Calculated properties

Crystal, Space group, Case, Theory, Remark, Result, measured
Ni4SnSiO8, F-43m, -, r2SCAN meta-GGA, -, atomic volume 10.2 Å³/atom, -
Ca4MgZnO6 (calcium magnesium zinc oxide), C2/m, -, HSE06 hybrid DFT, -, isotropic shear modulus μ (Hill approximation) 65.41 GPa; isotropic Young's modulus in the Voigt–Reuss–Hill (VRH) scheme 168.0 GPa; Γ-point frequency of the computational cell's topmost phonon branch 549.2 cm-1; enthalpy of mixing ΔH_mix from the P-3m1 end members Ca2ZnO3 and Ca2MgO3 -0.313 meV/atom; νH 0.284; longitudinal sound velocity vl (polycrystalline) 7.458 km/s, -
3C-aluminum nitride, -, -, PBE0, -, theoretical bandgap energy 5.29 eV, "band gap = 5.4 eV (zincblende, 298 K)"
InAl5AsSb5, P3m1, at 6 GPa, GGA-PBEsol, -, atomic volume 26.5 Å³/atom, -
Cu2CrScO4 (copper chromium scandium oxide), C2/m, -, PET-OMat-S (machine-learned potential), -, atomic volume 12.3 Å³/atom, -
NaRb2N (sodium rubidium nitride), C2, -, WC, -, enthalpy of formation 0.24 eV atom⁻¹, -
LaAlB2O6, R-3, -, r2SCAN meta-GGA, -, wavenumber of the lowest-lying optical phonon at the Brillouin zone centre (negative if imaginary) 109.1 cm-1; mean high-frequency relative permittivity 3.265; direction-averaged n(0) 1.807; birefringence n∥ − n⊥ relative to the optic axis -0.079, -
CsSnGaF6, P1, "-3.6% uniaxial strain along [001], other dimensions held", CAM-B3LYP, doubtful: this method may have relaxed the cell to another structure than the given one, theoretical minimum direct band gap 9.162 eV, -